Within r2SCAN+rVV10, the reaction Ru(EtCp)2 → C14H17Ru* + H* (by C-H scission; Ru(EtCp)2 = bis(ethylcyclopentadienyl)ruthenium) on bare Ru(101̄0) surface (cell footprint 0.92 nm²) (remark: crowded by its periodic images; its electronic state is in doubt; r2SCAN+rVV10's magnetism here may be an artefact) is found to have a C–H separation at the saddle point for the bond that breaks of 1.52 Å, a lower bound on the imaginary frequency of the transition state of 907 1/cm and a ΔZPE‡ relative to the separated reactants of -0.38 eV.
The reaction C4H9S* → C4H8S + H* at a full inhibitor layer of diethyl sulfide (bound by Et2S → C4H9S* + ½ H2; 2.7 per nm²) on bare Cu(111) (1.48 nm² cell) was studied in r2SCAN+rVV10, where its C–H separation at the saddle point for the bond that breaks equals 1.56 Å, its C–Cu separation at the saddle point for the bond that breaks equals 2.19 Å, its S–Cu separation at the saddle point for the bond that breaks equals 2.31 Å, its lower bound on the imaginary frequency of the transition state equals 1013 1/cm and its zero-point correction to the energy barrier (ΔZPE‡) equals -0.18 eV.